Simulation summary

formula, symmetry, system, method, adsorption energy of OH by HSE06 [eV]
orthorhombic LaFeO3, Pnma, (100) face, the study of adsorption in HSE06 (starting from r²SCAN's structures), 0.65
tetragonal Pr2NbSbO8, I-4m2, (100) face, the study of adsorption in HSE06 (starting from r²SCAN's structures), 2.20